## reaction Ru(EtCp)(dmpd)* → Ru(CH3C(CH)CHC(CH2)CH3)(EtCp)* + H* on Ru(0001) precovered with 5.0 H per nm², 1.59 nm² cell, dmpd: 2,4-dimethylpentadienyl
RPBE//rev-vdW-DF2 results
remark: the search may have missed a lower arrangement of the layer; the reactant is unbound in this method, so this means little
Ea from the adsorbed reactant: 1.25 eV

## elementary step H2* → 2H* on Mo(110) in the presence of 1.7 (CH3)3CN* per nm², cell cross-section 1.75 nm^2
RPBE//rev-vdW-DF2 results
Ea from the adsorbed reactant: 0.09 eV
reverse activation barrier from the separately adsorbed products: 1.18 eV
transition-state energy relative to the gas-phase reactant: -0.08 eV